Simulation summary

At the r²SCAN level, lanthanum oxide (P-3m1) (A-type structure, in shear on (10-11) along [-12-10], other stresses relaxed) (remark: the indices depend on the axes' setting, which may be turned 180° about c from the usual one) shows an interatomic distance of the most elongated La-O neighbor pair at 17.5% applied shear strain of 3.180 Å, an interatomic distance of the most elongated La-O neighbor pair at 21% applied shear strain of 3.292 Å, an interatomic distance of the most elongated La-O neighbor pair at 24.5% applied shear strain of 3.409 Å, an interatomic distance of the most elongated La-O neighbor pair at 28% applied shear strain of 3.527 Å, an interatomic distance of the most elongated La-O neighbor pair at 31.5% applied shear strain of 3.648 Å and an interatomic distance of the most elongated La-O neighbor pair at 35% applied shear strain of 3.760 Å.